First-principles data

rocksalt-structured MgO/ZnO superlattice with (111) interfaces, layers 1 and 1 cation planes thick, unstressed R-3m cell, pseudo-cubic axes ordered a ≤ b ≤ c by PBEsol on r2SCAN+rVV10 geometries (remark: not checked against measurements) => average Born effective charge of Mg along the a axis 2.11 e, average Born effective charge of Mg along the b axis 2.11 e, average dynamical effective charge of magnesium in the c direction 2.11 e, average Born effective charge of Zn along the a axis 2.21 e, average Born effective charge of Zn along the b axis 2.21 e, average dynamical effective charge of zinc in the c direction 2.21 e
rocksalt-structured MgO/CaO superlattice with (111) interfaces, layers 3 and 1 cation planes thick, unstressed R-3m cell, pseudo-cubic axes ordered a ≤ b ≤ c by PBEsol on r2SCAN+rVV10 geometries (remark: not checked against measurements) => average Born effective charge of Mg along the a axis 2.04 e, average Born effective charge of Mg along the b axis 2.04 e, average dynamical effective charge of magnesium in the c direction 2.04 e, average Born effective charge of Ca along the a axis 2.27 e, average Born effective charge of Ca along the b axis 2.27 e, average dynamical effective charge of calcium in the c direction 2.27 e